Computed values

[scalar-relativistic r2SCAN] single gas-phase pair of neutral Fe and Hf atoms, lowest electronic state found, interaction energy divided by the bare nuclear Coulomb repulsion (remark: not checked against measurements; lacks spin-orbit coupling, which matters here): screening function at r = 1 Å = 0.00435, screening function at r = 1.1 Å = 0.00274, screening function at r = 1.2 Å = 0.00167, screening function at r = 1.3 Å = 0.000946, screening function at r = 1.4 Å = 0.000475, screening function at r = 1.5 Å = 0.000178
[r²SCAN] ruthenium (10-11) (P6_3/mmc), Ru atom 0.28 Å beneath the top atom of a relaxed 1×1 slab, 16.4 Å thick, cleaved across a 1.71 Å interlayer gap: outward relaxation relative to the bulk-terminated position = -0.04 Å, lateral atomic relaxation from the bulk-truncated position = 0.03 Å, Bader effective charge Q = -0.05 e, nearest-neighbor Ru-Ru distance = 2.6 Å
[HSE06] O at an interstitial site in amorphous In-Ga-Zn oxide (In:Ga:Zn = 1:3:6 at. ratio), at a site where it rests at charge 0 as a peroxide ion, with O bonded to Ga at 1.95 Å, Zn at 2.00 Å, Zn at 2.23 Å, and O bonded to In at 2.31 Å, In at 2.36 Å, Fermi level at the conduction band minimum, against ½O2 (remark: a learned potential made the glass; not checked against measurements, and a related check on crystals missed; a single hole may be bound too weakly; one site in one model): E^f (q = -1) = 0.40 eV
[HSE06] N vacancy near the interface of Si3N4 on the polar faces of Al0.25Ga0.75N, a-Si3N4/Al0.25Ga0.75N(000-1) N-face, interface 2, 1.8 Å into the a-Si3N4, site bonded to 3 Si (remark: one site in one model; a metastable level; the glass itself may hold the carrier; the carrier is trapped on other atoms nearby; this method missed its lab check): (+1/0) charge transition level above the VBM of Al0.25Ga0.75N = 3.24 eV, distance below the Al0.25Ga0.75N CBM of the Fermi level at which charge states +1 and 0 have equal formation energy = 0.48 eV, Et − Ev (+1/0), a-Si3N4 = 2.67 eV, trap level (+1/0) below EC of a-Si3N4 = 1.77 eV
[harmonic transition-state theory on r2SCAN+rVV10//rev-vdW-DF2] the reaction SiCl2* → SiCl* + Cl* on Sc/Si-terminated ScSi(010) (axes c < a < b) (remark: the same calculation in rev-vdW-DF2 missed its lab check on barriers; the program warned about an electronic state; a bond is so stretched that an adsorbate may be little more than its pieces; the barrier may be far too high, as the path may not begin at the reactant's lowest pose; only an estimate, as no saddle converged): 300 °C reverse rate constant per site at unit coverages, log10(k/s⁻¹) = -4.3
[ωB97X-D3(BJ)] gaseous WOCl4(NHMe2)⁺, doublet, in loosely held pieces, cation of: tetrachloro(dimethylamine)oxotungsten: zero point energy (ZPE) = 2.732 eV
[r2SCAN+rVV10] interstitial S inside the layer in free-standing monolayer MoS2 (2H) under 4% biaxial tension (remark: the same atoms are lower as another defect; such values missed their lab check): (0/+) donor level above the valence band = -0.04 eV, donor ionization energy (0/+) = 0.92 eV, ε(+1/0) vs. vacuum = -5.94 eV
[r²SCAN] N dangling bond bonded to two Si, close to the interface of Si3N4 on polar GaN faces, 3.4 Å deep in a-Si3N4 on N-face GaN (000-1), interface 2 (remark: one site in one model; the same calculation in HSE06 missed its lab check): (0/-1) charge transition level above the VBM of GaN = 1.27 eV
[HSE06 at r2SCAN's lattice] quartz (silica) (P3_221), C-Na pair (C_Si–Na_i), charge 0, C1 symmetry, local vibrational mode: the 2nd highest of 2, in a phonon gap (remark: its lab check passed, but had no case like this; may lie within the host's longitudinal optical band): harmonic frequency ω = 902 cm-1
[r2SCAN + SOC + Boltzmann transport with a constant mean free path] BaCuSn2 (Cmcm), r2SCAN-relaxed structure, c < a < b (remark: the same calculation in r2SCAN missed its lab check; so anisotropic that a polycrystal's value can lie far from the mean): ordinary low-field Hall coefficient RH for B ∥ a at 295 K (negative for electrons) = 4.62 ×10⁻¹⁰ m³/C, ordinary low-field Hall coefficient RH for B ∥ b at 295 K (negative for electrons) = -1.60 ×10⁻¹⁰ m³/C, normal Hall coefficient at 295 K in a weak magnetic field parallel to c (negative for n-type conduction) = -2.71 ×10⁻¹⁰ m³/C, orientation-averaged normal Hall coefficient at 295 K (low field, negative for n-type conduction) = 0.105 ×10⁻¹⁰ m³/C
[HSE06 (relaxed in HSE06)] substitutional chlorine impurity (Cl_O) in amorphous In-Ga-Zn-O of composition In:Ga:Zn = 1:3:2, O site with d(O–Ga) = 1.85 Å, d(O–In) = 2.06, 2.12 Å and d(O–Zn) = 2.47 Å in the defect-free cell, εF at CBM, μ = ½E(Cl2) and ½E(O2) (remark: a learned potential made the glass; not checked against measurements; one site in one model; includes a lasting rearrangement of the glass): E^f (q = -1) = 2.48 eV
[HISS] O vacancy near the monoclinic-HfO2(001)/amorphous-SiO2 interface, 3.4 Å from interface 1 in a-SiO2, coordinated by 2 Si (remark: one site in one model; the same calculation in HSE06 missed its lab check): effective correlation energy U (negative for negative-U behavior), charge state +1 = -0.45 eV, effective correlation energy U (negative for negative-U behavior), charge state 0 = 3.95 eV, effective correlation energy U (negative for negative-U behavior), charge state -1 = -0.18 eV
[r2SCAN on HSE06 geometries] 4H-SiC (P63mc), F on C's site next to a vacancy of C, 4H polytype, charge +2, spin 1/2, on the quasi-cubic site of C and the quasi-cubic site of C, about C1 symmetry, nucleus: C with 4 Si at 1.86 to 1.90 Å, 4.85 Å from the atom with the most spin (remark: in a test radical the isotropic part was over 25% off the all-electron value): A_iso(¹³C) = 29.9 MHz, b(¹³C) (where A∥ = a + 2b) = 5.02 MHz
[PBE0-D3(BJ)/SMD//B3LYP-D4 with no outer waters] aqueous conversion of [Mo(OH)3(H2O)3]⁺ (distorted octahedral, triplet) to [Mo(OH)3(H2O)2]⁺ (trigonal bipyramidal, triplet), any H2O consumed or released counted as liquid water (remark: not checked against measurements): standard Gibbs free energy change at 25 °C = -5.9 kJ mol⁻¹
[r²SCAN] amorphous indium gallium zinc oxide with an atomic ratio of In:Ga:Zn = 2:1:1, O atom (bonded to 2 In and 1 Zn; to 3 In and 1 Zn without the defect; 3.81 Å from the defect) at an O vacancy holding one H (charge -1; as H on metal; the missing O was bonded to 4 In; nearest metals In at 1.9 Å, In at 2.4 Å, In at 2.7 Å, In at 2.9 Å and In at 3.5 Å) (remark: not checked against measurements; a learned potential made the glass; it may ionize in a larger cell; metals trap two of the electrons, and in HSE06 such forms are almost never as stable as charge +1; without the cell's charged background, about 0.2 eV higher per unit of positive charge; with the core hole its sign may differ): O 1s binding energy shift without final-state effects, relative to the O average in the defect-free film = -0.51 eV, initial-state O 1s core-level binding energy shift relative to the same atom in the defect-free structure = -0.34 eV
[r²SCAN] a-InGaZnO4 at a low density of 4.75 g/cm³, O atom (bonded to 1 In and 2 Ga at 1.83 to 2.29 Å), melt-quench model no. 8, without defects (remark: such values missed their lab check; a learned potential made the glass): ¹⁷O quadrupolar coupling constant C_Q = -4.92 MHz, quadrupolar asymmetry = 0.52
[ωB97M-V//PBE0-D3(BJ)] the gas-phase reaction Ru(thd)2(CO)2 + NH3 → Ru(NH2)(thd)(CO)2 + Hthd, thd: 2,2,6,6-tetramethyl-3,5-heptanedionato (remark: not checked against measurements): reaction enthalpy change, ΔH_rxn (298 K) = 156.7 kJ mol⁻¹, free energy change ΔG for the reaction at 298 K, 1 bar = 136 kJ mol⁻¹, free energy change ΔG for the reaction at 500 K, 1 bar = 121 kJ mol⁻¹, free energy change ΔG for the reaction at 700 K, 1 bar = 105 kJ mol⁻¹
[rev-vdW-DF2] loss of one H atom from adsorbed WH2 to the W(110) surface, leaving WH* and H* (remark: this method missed its lab check): Ea from the adsorbed reactant = 0.55 eV
[optB86b-vdW] antiparallel bilayer of H-MoTe2 in AbA CbC stacking, atomic planes listed from the bottom, A/B/C for anions and a/b/c for cations (remark: not checked against measurements; sensitive to the choice of valence shells): ΔE relative to AbA BaB stacking = 43.46 meV per unit cell, perpendicular distance between facing atomic planes of neighbouring layers = 3.606 Å
[ωB97M-V//ωB97X-D3(BJ)] gaseous GeH2(tBu), name: (tert-butyl)dihydridogermanium: cation relaxation energy (E_relaxed − E_neutral geometry) = -0.83 eV, E(anion, optimized) − E(anion, neutral geometry) = -0.61 eV
[GGA-PBEsol] Si-doped polar orthorhombic HfO2 (Pca2₁) with Si on 6.25% of cation sites, -1% biaxially strained (001) film, disorder represented by a single Hf30Si2O64 SQS, concerted polarization flip, polar and spacer layers exchanging roles (remark: not checked against measurements): transition-state energy for polarization switching, relative to the initial polar state = 43.7 meV per formula unit, ΔE(reversed − initial), same dopant site occupancy = 0.7 meV per formula unit, switched charge density along c divided by two (Ps) = 45.8 μC/cm2
[HSE06 on r2SCAN geometries] amorphous indium gallium zinc oxide with an atomic ratio of In:Ga:Zn = 2:1:3, O atom (bonded to 1 In, 1 Ga and 2 Zn; 2.93 Å from the defect) at an O vacancy holding two H (charge 0; as two H on metals; the missing O was bonded to 1 In, 1 Ga and 2 Zn; nearest metals Ga at 1.9 Å, Zn at 2.1 Å, Zn at 2.1 Å, In at 2.4 Å and Zn at 3.3 Å) (remark: such values missed their lab check; a learned potential made the glass): ¹⁷O quadrupolar coupling constant C_Q = 2.13 MHz
[rev-vdW-DF2] SiH3OC(CH3)(CHC(CH3)(O)) adsorbed on Si-terminated MnP-type RhSi(011) (axes b < a < c) (remark: this method missed its lab check on binding energies; a lower, chelated state may have been missed): Gibbs adsorption energy within the harmonic approximation at 200 °C and 10 Pa = -0.43 eV, Gibbs adsorption energy within the harmonic approximation at 300 °C and 10 Pa = -0.12 eV, Gibbs adsorption energy within the harmonic approximation at 400 °C and 10 Pa = 0.18 eV
[a collision-limit estimate on CCSD(T)//PBE0-D3(BJ)] the gas-phase reaction AlMe2I → AlMe2 + I (remark: not checked against measurements): log10(k∞,max/s⁻¹) at 200 °C = -24.0, log10(k∞,max/s⁻¹) at 300 °C = -17.0, log10(k∞,max/s⁻¹) at 400 °C = -12.1
[ωB97M-V//ωB97X-D3(BJ)] OH⁺ + RuF3 + 2e⁻ fragmentation channel of gas-phase RuF3(OH) under electron impact (remark: not checked against measurements; a ground state's spin is unsure): thermodynamic threshold (T = 0 K) = 15.50 eV
[LAK on r2SCAN geometries] amorphous indium gallium zinc oxide with an atomic ratio of In:Ga:Zn = 4:2:3, 32 In atoms, melt-quench model no. 1, without defects (remark: such values missed their lab check, which had only other elements; a learned potential made the glass): average magnitude of the ¹¹⁵In quadrupole coupling constant C_Q over all In atoms = 193 MHz, average magnitude of C_Q(¹¹⁵In) for the 14 In atoms bonded to 5 O = 195 MHz, average magnitude of C_Q(¹¹⁵In) for the 17 In atoms bonded to 6 O = 181 MHz
[r2SCAN+rVV10] HfF4(100), ligand transfer F* + Al(CH3)3 → CH3* + AlF(CH3)2, which hands CH3 to a top Hf atom (originally bonded to 6 F), 1.52 nm² cell: ZPE(TS) − ZPE(adsorbed state) = -0.03 eV, ZPE(TS) − ZPE(separated reactants) = 0.08 eV, zero-point energy change upon adsorption prior to reaction = 0.11 eV, ΔE_ZPE for the reaction, from isolated reactants to isolated products = -0.01 eV
[HSE06 on r2SCAN geometries] F-43m SiGe containing 7.3×10²⁰ cm⁻³ of C_Si defects (3.12% of Si sites), periodically doped ordered alloy, neutral impurities, r2SCAN cell parameters from before doping, excluding SOC (remark: not checked against measurements; other states lie between the host-like edges): calculated gap between occupied and unoccupied bands of the doped supercell at the sampled k-points = 0.923 eV
[harmonic transition-state theory on r2SCAN+rVV10//rev-vdW-DF2] H atom transfer from adsorbed AlH(CH3)Cl to the Al-terminated Al3Ta(110) surface, leaving Al(CH3)Cl* (remark: the same calculation in rev-vdW-DF2 missed its lab check on barriers): log10 kf(200 °C) in s⁻¹ = 6.4, log10 kf(300 °C) in s⁻¹ = 7.7, log10 kf(400 °C) in s⁻¹ = 8.7, log10 of the fraction of gas-phase collisions with the surface that lead to reaction at 300 °C = 0.0
[transition-state theory on rev-vdW-DF2//r2SCAN+rVV10] pristine Mo(110), reaction C4H11OSi* + H2 → SiMe3(OMe) + H* at a full inhibitor layer of methoxytrimethylsilane (bound by SiMe3(OMe) → SiC4H11O* + ½ H2; 2.6 per nm²), 1.54 nm² supercell, gas pressure 10 Pa (remark: r2SCAN+rVV10 missed its lab check on layers' densities and losses): Arrhenius activation energy for product desorption into the gas phase at 250 °C = 0.67 eV, log10 k_des (k_des in s⁻¹) for the gaseous product at 250 °C = 11.7
[transition-state theory on optB88-vdW//r2SCAN+rVV10] pristine (100) surface of TiN, HfCl4 adsorbed on a full inhibitor layer of acetylacetone (enol) (bound by Hacac → C5H7O2* + ½ H2; 3.4 per nm²), supercell area of 1.78 nm² (remark: not checked against measurements; with estimated vibrations): base-10 logarithm of the rate constant for desorption of the intact molecule in s⁻¹ at 150 °C = 11.8, base-10 logarithm of the rate constant for desorption of the intact molecule in s⁻¹ at 250 °C = 12.7
[ωB97M-V//r2SCAN+rVV10] non-crystalline Si3N4 with 4.3 surface NH2 and 4.3 surface NH per square nanometer, reaction N-H* + HfCp(NMe2)3 → N-Hf(C5H5)(NMe2)2* + HNMe2 (HfCp(NMe2)3 = (cyclopentadienyl)tris(dimethylamido)hafnium) at a full inhibitor layer of acetic acid (bound by AcOH + NH2* → C2H3O2* + NH3; 4.3 per nm²), supercell area of 1.16 nm² (remark: not checked against measurements; a spectator ligand has slipped on or left its metal; its edge-sharing tetrahedra may be unusually reactive; one patch of a glass that a learned potential made; the slab has a lower form): ΔE_rxn (separated reactants → adsorbed products) = 0.92 eV